DFT results

When gadolinium aluminum garnet (Gd3Al5O12) is calculated with an estimate of Ce³⁺'s light (r2SCAN+U ΔSCF and a learned potential's force constants, scaled to measurement), the estimated energy of Ce³⁺'s 5d-4f emission is 2.19 eV.